Computed values

We ran r²SCAN+rVV10 on a substrate-free (100) film of beta-Ga$_{2}$O$_{3}$ (C2/m) made up of 6 cationic layers (indexed on a 12.2 × 3.0 × 5.8 Å cell, 2×1 cell, with 2 HF taken up on each face per 35 Å² cell) (remark: not checked against measurements) and found that its mean bond length of H2O bound to 1 cation (at the surface) is 1.99 Å and its mean Bader charge of H2O bound to 1 cation (at the surface) is 0.08 e.

We ran r²SCAN+rVV10 on a free-standing (112) slab of tetragonal (P42/nmc) HfO$_{2}$ with 8 cation layers (indexed on a 3.6 × 3.6 × 5.2 Å cell, with 2 H2O taken up on each face per 36 Å² cell) (remark: not checked against measurements; it may have no barrier to the lower form; only metastable) and found that its mean bond length of H2O bound to 1 cation (at the surface) is 2.23 Å and its mean Bader charge of H2O bound to 1 cation (at the surface) is 0.03 e.

We ran r²SCAN+rVV10 on a free-standing (11-20) film of 10 cation layers cut from wurtzite (P63mc) ZnO (with 2 H2O taken up on each face per 29 Å² cell) (remark: not checked against measurements; sensitive to the arrangement of H) and found that its mean bond length of H2O bound to 1 cation (at the face with the lower vacuum level) is 2.02 Å and its mean Bader charge of H2O bound to 1 cation (at the face with the lower vacuum level) is 0.01 e.

We ran r²SCAN+rVV10 on a free-standing (011) film of 8 cation layers cut from polar orthorhombic (Pca21) ZrO2 (polar axis c, with 3 H2O taken up on each face per 38 Å² cell) (remark: not checked against measurements) and found that its mean bond length of H2O bound to 1 cation (at the polarization's negative face) is 2.35 Å and its mean Bader charge of H2O bound to 1 cation (at the polarization's negative face) is 0.01 e.